First-principles data

According to HSE06, a molybdenum atom occupying an indium lattice site next to a nitrogen atom occupying an oxygen lattice site in bixbyite In₂O₃ (charge +1, spin 1/2, on the In site with 6 O at a mean 2.19 Å, about C1 symmetry, nucleus: In with 6 O at 2.12 to 2.27 Å, 3.37 Å from the atom with the most spin) (remark: the isotropic part lacks core polarization) has a principal ¹¹⁵In hyperfine value (smallest in size) of 179 MHz, a principal ¹¹⁵In hyperfine value (middle in size) of 179 MHz and a principal ¹¹⁵In hyperfine value (largest in size) of 191 MHz.
According to HSE06, a tungsten atom occupying a gallium lattice site in ZnGaInO₄ in P2/m (Ga and Zn ordered in rows, charge +1, spin 1, about Cs symmetry, nucleus: In with 6 O at 2.15 to 2.26 Å, 3.7 Å from the atom with the most spin) (remark: the isotropic part lacks core polarization) has a principal ¹¹⁵In hyperfine value (smallest in size) of 35.7 MHz, a principal ¹¹⁵In hyperfine value (middle in size) of 35.7 MHz and a principal ¹¹⁵In hyperfine value (largest in size) of 39.5 MHz.
According to HSE06, a carbon atom occupying a phosphorus lattice site next to a vacancy on the phosphorus sublattice in zincblende InP (charge +1, spin 1/2, about Cs symmetry, nucleus: In with 3 P at 2.52 Å, 4.43 Å from the atom with the most spin, mean of 2 alike) (remark: this charge is never the stable one; the isotropic part lacks core polarization) has a principal ¹¹⁵In hyperfine value (smallest in size) of 51.3 MHz, a principal ¹¹⁵In hyperfine value (middle in size) of 52.0 MHz and a principal ¹¹⁵In hyperfine value (largest in size) of 163 MHz.